According to r²SCAN+rVV10, NiMg3O4 in No. 221 has a magnetic moment per atom of 0.0 Bohr magnetons per atom. At the r²SCAN level, TlLaTiO4 in P4/nmm shows a magnetic moment per atom of 0.0 Bohr magnetons per atom. According to r²SCAN+rVV10, CuTlS in No. 198 has a magnetic moment per atom of 0.0 Bohr magnetons per atom. At the r²SCAN level, KCo4O8 in R3m (remark: the magnetic order is undecided) shows a magnetic moment per atom of 0.1 Bohr magnetons per atom.